{"compound": "bare NiSi(010), in the setting Pnma, whose b is the shortest axis", "system": "surface Ni atom (bonded to 4 Si, and to Cl of the adsorbate; 0.2 Å above the adsorbate-free surface's top heavy atom; one of 2 alike) beside intact adsorbed GeCl4, coverage 0.89 per nm²", "method": "RPBE ΔSCF on r2SCAN+rVV10 geometries", "remark": "its lab check passed, but had no case like this; the thin slab distorts; the surface is metastable, as it has a lower form; partly dissociated, with a bond stretched by over 18%; at best metastable, as a reacted form is lower", "core-level Ni 2p3/2 binding-energy shift (relative to the substrate's own line) [eV]": -0.83}